DFT results

crystal; symmetry; system; method; result
La2Y2Zn3Ga; R3m; -; PET-OMat-S (machine-learned potential); volume 25.0 Å^3/atom
Y2Pd2Cu3; C2/m; (001) surface, 11.8 Å film; LDA; electron work function 4.00 eV
orthorhombic CuAl₂AsSe₂; F222, #22; -; HSE06; computed bandgap 1.84 eV
La4BiTe7; P-4m2; neutral Te vacancy (site 4 of 5), 24-atom cell, from the pure elements; r2SCAN; formation energy 3.66 eV